Simulation summary

monoclinic hafnium dioxide (#14), Hf-site In adjacent to Hf-site La (In(Hf)–La(Hf)), charge -1, spin 1/2, about C1 symmetry, nucleus: Hf with 7 O at 2.05 to 2.21 Å, 2.18 Å from the atom with the most spin by DD-PBE0 on HSE06 geometries (remark: this charge is never the stable one; the isotropic part lacks core polarization) => isotropic hyperfine coupling constant of ¹⁷⁷Hf -8.75 MHz, ¹⁷⁷Hf anisotropic hyperfine parameter b (A∥ = a + 2b) -0.43 MHz